Computed values

Q: What does PBEsol give for zinc germanium diarsenide in R3m?
A: The density of states within about 0.4 eV of the Fermi level is 0.178 states/eV per atom.